compound; system; theory; remark; Si 2p3/2 CLS relative to Si coordinated to 2 H in an isolated SiH2 molecule [eV]; initial-state Si 2p3/2 chemical shift referenced to Si bonded to 2 H atoms in the free SiH2 molecule [eV]; final-state component ΔE_final of the Si 2p3/2 shift from Si bonded to 2 H in SiH2 gas [eV]
α-cristobalite SiO2(101) with 4.9 single silanols per nm²; "Si atom (in SiH2; bonded to 2 H, and to O and Si of the surface) of reacted SiH2 (turned into H3OSi (with OH from the slab, on Si)), coverage 0.61 per nm²"; r2SCAN ΔSCF on r2SCAN+rVV10 geometries; "not checked against measurements; other products may be lower"; -1.50; 0.08; -1.58